Simulation summary

We ran rev-vdW-DF2 on the reaction Ru(dmbd)(CO)3* → Ru(CO)3* + dmbd* on Al-terminated RuAl(100) precovered with 1.9 CH3CH(CH2)CH3 per nm² (1.61 nm² cell, dmbd: 2,3-dimethylbutadiene) (remark: DFT didn't follow the whole path) and found that its Ru–C distance in the transition state, breaking bond is 2.20 Å, its magnitude of the TS imaginary frequency with the slab atoms held fixed is 98 cm^-1, its Bader charge on the adsorbate in the transition state (net) is -1.89 e and its ΔZPE‡ (forward) is -0.05 eV.